Formula  Space group  Case  Method  Result
D022 TiAl3  I4/mmm  +0.75% biaxial strain in the (001) plane  SevenNet-l3i5 (machine-learned potential)  energy relative to the unstrained structure 1.129 meV/atom; ⟨σ∥⟩ (tension positive) 1.507 GPa
AlB2 (aluminium diboride)  P6/mmm  -  PBEsol  cell volume per atom 8.5 Å³/atom